DFT results

Si3Ge2C3 (Fmm2); DFT (PBEsol); energy of formation: 0.30 eV per atom